TlSb2O3I (No. 146) by HSE → calculated bandgap 2.95 eV
K3TbCl6 (No. 146) by r²SCAN (remark: 4f moments left out) → magnetic moment per atom 0.00 μB per atom
Tb2Pd4AsP3 (No. 99) by r²SCAN (remark: 4f moments left out) → magnetic moment per atom 0.00 μB per atom
C40 WAl2 by r²SCAN → ΔHf -0.02 eV/atom